HSE06 run on CoNi2Ru (space group I4/mmm) finished: E_form = 0.53 eV/atom